First-principles data

formula  symmetry  case  functional  remark  result
γ-InSe:Cl (R3m) with 6.25% of Se replaced by Cl (1.1 × 10^21 cm^-3)  -  bulk layered host, neutral dopant superlattice, site next to 3 In on the +z side of its layer, pristine r2SCAN+rVV10 lattice constants, without spin-orbit coupling  LAK on r²SCAN+rVV10 geometries  not checked against measurements  height of the Fermi level above the conduction band bottom for rigid-band doping of the pure crystal to the same free-electron density 0.731 eV; DOS(EF) of the pristine host under equivalent rigid-band electron doping 8e+21 per eV per cm³
rutile GeO2  P42/mnm  Al on Ge's site, net spin 1 μB at charge 0 and 0 μB at charge -1  DD-r²SCAN  from an extrapolated curve; such values missed their lab check  lattice relaxation energy in charge state 0, starting from the relaxed structure of charge state -1 1.33 eV; Huang-Rhys parameter for charge state 0, from the relaxed geometry of charge state -1 29
bare (101)-oriented anatase TiO2 substrate  -  ordered monolayer of the thiol C6HF5S (R-SH → RS* + H*, R = pentafluorophenyl, H* on a surface anion), 2.58 molecules/nm², 1 per cell  rev-vdW-DF2  not checked against measurements  SAM formation energy per molecule vs the unfunctionalized surface and gas-phase precursor (negative if exothermic) -1.05 eV; area-normalized reaction energy with respect to the uncoated substrate and the vapor (negative values favorable) -2.7 eV/nm²
hydroxyl-covered m-HfO2(-111) with terminal OH at 2.3/nm², bridging OH at 2.3/nm² and H2O at 2.3/nm²  -  Cl atom (bonded to Hf; one of 2 alike) of intact adsorbed HfCl4, coverage 0.76 × 10¹⁴ cm⁻²  PBEsol ΔSCF on r²SCAN+rVV10 geometries  not checked against measurements; a bond of the surface opens  EB(Cl 2p3/2) − EB(Cl 2p3/2, Cl bonded to Hf in HfCl4 gas) -2.91 eV
a free-standing (101) film of 6 cation layers cut from tetragonal (P42/nmc) HfO2  -  indexed on a 3.6 × 3.6 × 5.2 Å cell, with 2 H2O taken up on each face, doped with 1 Ti for Hf per 45 Å² cell, dopants in the second cation layer at the face with the lower vacuum level before doping  PBEsol on r²SCAN+rVV10 geometries  the same calculation in r2SCAN+rVV10 missed its lab check; the doped film is only metastable  Ti segregation energy relative to the film centre (negative if favourable) -0.133 eV per Ti
a-InGaO (In:Ga = 1:5)  -  Ga atom (bonded to 4 O; 3.86 Å from the defect) at an O vacancy holding one H (charge +1; as H on metal; the missing O was bonded to 3 Ga; nearest metals Ga at 1.5 Å, Ga at 1.9 Å, Ga at 3.4 Å, Ga at 3.6 Å and Ga at 3.6 Å)  LAK on r²SCAN geometries  such values missed their lab check; a learned potential made the glass; includes a lasting rearrangement of the glass  ⁷¹Ga NMR quadrupolar coupling parameter C_Q 23.0 MHz
monoclinic ZrO2  P21/c, No. 14  complex formed by a substitutional Sc impurity at the Zr site and a substitutional C impurity at the O site (ScZr–CO), charge 0, spin 1/2, on the O site with 3 Zr at a mean 2.09 Å, about C1 symmetry, nucleus: O with 1 C at 1.41 Å, 1 Sc at 2.12 Å and 2 Zr at 2.14 to 2.76 Å, 1.41 Å from the atom with the most spin  hybrid DFT (HSE06)  this charge is never the stable one  ¹⁷O principal hyperfine coupling constant (smallest in magnitude) 5.92 MHz; oxygen-17 hyperfine interaction tensor eigenvalue with the middle absolute value 7.97 MHz; ¹⁷O A-tensor eigenvalue of largest magnitude -37.8 MHz; core correction A1c to the ¹⁷O Fermi-contact hyperfine coupling 11.3 MHz
CdTe  -  complex formed by a H interstitial and a Te vacancy defect (H_{i}–Vac_{Te}), q = -1, C2v  HSE06 at r²SCAN's lattice  the cell may be too small  mean bond length d_H–Cd from the defect H to its 2 nearest Cd atoms (64-atom host supercell, 1×1×1 k-mesh) 1.928 Å